Computed values

The removal of one surface atom as GeF(g) on Ge(100)-(2×1) with one OH and one H on each dimer, all OH on the same side of the dimer row, after replacing 0.8 OH per nm² by F (1.28 nm² cell) was studied in HSE06//r²SCAN+rVV10 (remark: not checked against measurements; an upper bound), where its energy of removal at the most favourable site found, using surface ligands where any are needed equals 4.76 eV.
The removal of one surface atom as RuI3(g) on initially unpassivated ruthenium (101̄0) surface with iodine adsorbed to an areal density of 8.7 atoms/nm² (0.92 nm² cell) was studied in RPBE//r²SCAN+rVV10 (remark: not checked against measurements; an upper bound; its electronic state is in doubt; r2SCAN+rVV10's magnetism here may be an artefact), where its energy of removal at the most favourable site found, using surface ligands where any are needed equals 3.08 eV.
The removal of one surface atom as SiCl(g) on 4H-SiC(0001) with each top Si singly capped by H, 6.1 H per nm² of which are replaced by Cl (0.98 nm² cell) was studied in rev-vdW-DF2//r²SCAN+rVV10 (remark: not checked against measurements; an upper bound; on the hexagonally stacked one of this polytype's two terraces), where its energy of removal at the most favourable site found, using surface ligands where any are needed equals 8.96 eV.
Within RPBE//r²SCAN+rVV10, the removal of one surface atom as NO(g) on ZrN(100) from a bare start, with 9.5 N per nm² substituted, each by 2 O (0.84 nm² cell) (remark: not checked against measurements; a rebuilt layer, which a real surface needn't reach; an upper bound; the slab may be too thin) is found to have an energy of removal at the most favourable site found, using surface ligands where any are needed of 10.71 eV.
Within rev-vdW-DF2//r²SCAN+rVV10, the removal of one surface atom as GaF3(g) on GaN(101̄0) whose top Ga and N atoms each bear one F and one H respectively, after adsorbing 4.1 HF per nm² (0.99 nm² cell) (remark: not checked against measurements; a rebuilt layer, which a real surface needn't reach; an upper bound) is found to have an energy of removal at the most favourable site found, using surface ligands where any are needed of 2.17 eV.
Within r²SCAN+rVV10, the removal of one surface atom as Au(g) on initially unpassivated gold (100) surface with fluorine adsorbed to an areal density of 5.9 atoms/nm² (1.34 nm² cell) (remark: not checked against measurements; an upper bound) is found to have an energy of removal at the most favourable site found, using surface ligands where any are needed of 4.10 eV.
The removal of one surface atom as WO2Br2(g) on initially bare m-WO₃(001) after adsorption of 1.8 HBr/nm² (1.08 nm² cell) was studied in HSE06//r²SCAN+rVV10 (remark: not checked against measurements; an upper bound), where its energy of removal at the most favourable site found, using surface ligands where any are needed equals 2.81 eV.
The removal of one surface atom as SiS(g) on initially bare Si(100), with buckled dimers (p(2×2)), after adsorbing 10.2 S per nm² (1.18 nm² cell) was studied in HSE06//r²SCAN+rVV10 (remark: not checked against measurements; a rebuilt layer, which a real surface needn't reach; an upper bound), where its energy of removal at the most favourable site found, using surface ligands where any are needed equals 3.41 eV.
The removal of one surface atom as H2O(g) on initially bare Cu₂O(111) surface at HCl coverage of 7.3 nm⁻² (1.24 nm² cell) was studied in HSE06//r²SCAN+rVV10 (remark: not checked against measurements; a rebuilt layer, which a real surface needn't reach; an upper bound), where its energy of removal at the most favourable site found, using surface ligands where any are needed equals 0.95 eV.
Within RPBE//r²SCAN+rVV10, the removal of one surface atom as HfF4(g) on HfN(100) + 7.4 F/nm² (adsorbed on the bare surface) (0.81 nm² cell) (remark: not checked against measurements; an upper bound; r2SCAN+rVV10's magnetism here may be an artefact) is found to have an energy of removal at the most favourable site found, using surface ligands where any are needed of 2.81 eV.
Within r²SCAN+rVV10, the removal of one surface atom as AlI(g) on initially bare Al(111), after adsorbing 7.3 I per nm² (0.83 nm² cell) (remark: not checked against measurements; a rebuilt layer, which a real surface needn't reach; an upper bound) is found to have an energy of removal at the most favourable site found, using surface ligands where any are needed of 2.43 eV.
The removal of one surface atom as NH3(g) on a-Si₂N₂O bearing 1.7 NH₂, 3.4 OH and 3.4 NH nm⁻², after adsorption of 6.8 HCl nm⁻² (1.18 nm² cell) was studied in rev-vdW-DF2//r²SCAN+rVV10 (remark: not checked against measurements; a rebuilt layer, which a real surface needn't reach; an upper bound; one patch of a glass that a learned potential made; the starting surface has a lower form), where its energy of removal at the most favourable site found, using surface ligands where any are needed equals 1.60 eV.
Within rev-vdW-DF2//r²SCAN+rVV10, the removal of one surface atom as SrF2(g) on SrO-ended tetragonal SrTiO₃(001) after HF adsorption at 9.9 per nm² on the bare surface (1.21 nm² cell) (remark: not checked against measurements; a rebuilt layer, which a real surface needn't reach; an upper bound) is found to have an energy of removal at the most favourable site found, using surface ligands where any are needed of 4.13 eV.
Within r²SCAN+rVV10, the removal of one surface atom as AlF3(g) on initially bare α-Al2O3(1-102), after replacing 1.6 O per nm² by 2 F each (1.22 nm² cell) (remark: not checked against measurements; a rebuilt layer, which a real surface needn't reach; an upper bound) is found to have an energy of removal at the most favourable site found, using surface ligands where any are needed of 7.13 eV.
Within r²SCAN+rVV10, the removal of one surface atom as PCl3(g) on InP(110) + 10.9 Cl/nm² (adsorbed on the bare surface) (1.47 nm² cell) (remark: not checked against measurements; a rebuilt layer, which a real surface needn't reach; an upper bound) is found to have an energy of removal at the most favourable site found, using surface ligands where any are needed of 2.86 eV.
Within RPBE//r²SCAN+rVV10, the removal of one surface atom as GaH3(g) on GaAs(110) + 17.7 H/nm² (adsorbed on the bare surface) (1.35 nm² cell) (remark: not checked against measurements; a rebuilt layer, which a real surface needn't reach; an upper bound) is found to have an energy of removal at the most favourable site found, using surface ligands where any are needed of 1.54 eV.